{"compound": "KZrVO5", "space_group": "C2/c", "method": "r2SCAN shifted to the HSE06 gap", "refractive index at 589 nm (at 13° from a)": 1.97, "refractive index at 589 nm (along b)": 2.02, "refractive index at 589 nm (at 11° from c)": 2.07}
{"compound": "MoCd2KF8", "space_group": "P2/m", "method": "r2SCAN+U", "hole mass (at 4° from the normal to the ab plane) [m_e]": 12}
{"compound": "rubidium tellurate", "space_group": "C2/m", "method": "r2SCAN meta-GGA", "formation energy [eV per atom]": -1.51}
{"compound": "In3AgSc2", "space_group": "Pmm2", "method": "r2SCAN meta-GGA", "absorption of a small sphere in water (400 to 700 nm) [μm²/μm³]": 14, "absorption of a small sphere in water (700 to 1350 nm) [μm²/μm³]": 5.2}
{"compound": "InPd3Ti", "space_group": "C2/c", "method": "r2SCAN meta-GGA", "bulk modulus [GPa]": 163}
{"compound": "MnVTe4", "space_group": "P2/m", "method": "r2SCAN+rVV10", "electrons per atom (filled shells, Mn 3d)": 5.5, "band centre from the Fermi level (filled shells, Mn 3d) [eV]": -3.24, "electrons per atom (filled shells, V 3d)": 3.8, "band centre from the Fermi level (filled shells, V 3d) [eV]": -1.59, "electrons per atom (filled shells, Te 5s)": 1.9, "band centre from the Fermi level (filled shells, Te 5s) [eV]": -11.08}
{"compound": "Co2Fe6Mn", "space_group": "C2/m", "method": "r2SCAN meta-GGA", "field gradient Vzz (Mn) [×10²¹ V/m²]": -0.25, "field gradient's asymmetry (Mn)": 0.06, "quadrupole coupling size (Mn) [MHz]": 1.99, "highest NQR line (Mn) [MHz]": 0.598, "field gradient Vzz (Co) [×10²¹ V/m²]": 1.38, "field gradient's asymmetry (Co)": 0.31}
{"compound": "C12H9Br2NO2S", "space_group": "P-1", "method": "r2SCAN+rVV10", "gap slope with pressure [meV/GPa]": -39.9, "computed gap slope with log volume [eV]": 0.43, "computed least direct gap slope with log volume [eV]": 0.43, "hydrostatic bulk modulus [GPa]": 10.7}
{"compound": "Ni3CaBa", "space_group": "P3m1", "method": "r2SCAN+rVV10", "absorption of a small sphere in water (400 to 700 nm) [μm²/μm³]": 26, "absorption of a small sphere in water (700 to 1350 nm) [μm²/μm³]": 7.5}
{"compound": "RhYLa2Ca", "space_group": "P4/mmm", "method": "r2SCAN meta-GGA", "resistivity times mean free path along worst axis [×10⁻¹⁶ Ω m²]": 19.2}
{"compound": "Ta3AlN4", "space_group": "Pm-3m", "method": "r2SCAN meta-GGA", "mean Bader charge (Al) [e]": 2.43, "mean Bader charge (Ta) [e]": 1.99, "mean Bader charge (N) [e]": -2.10}
{"compound": "Hf2NiLaN4", "space_group": "Cmcm", "method": "HSE06 hybrid DFT", "computed least direct gap [eV]": 0.43}